Simulation summary

compound & case & functional & remark & core-level Zn 2p binding-energy shift (relative to its element's mean in the defect-free film, mean over 12 sites where that is Zn) [eV] & core-level Zn 2p binding-energy shift (relative to its element's mean in the defect-free film, lowest of 12 sites where that is Zn) [eV] & core-level Zn 2p binding-energy shift (relative to its element's mean in the defect-free film, highest of 12 sites where that is Zn) [eV] \\
\hline
amorphous InGaZnO4 of low density (5.24 g/cm³) & nearest metal to an H on metal at interstitial H (charge -1) & LAK ΔSCF on r²SCAN geometries & not checked against measurements; a learned potential made the glass; without the cell's charged background, about 0.2 eV higher per unit of positive charge; some sites aren't minima in HSE06; some sites include a lasting rearrangement of the glass; most sites probably have a lower form & -0.13 & -0.56 & 0.40 \\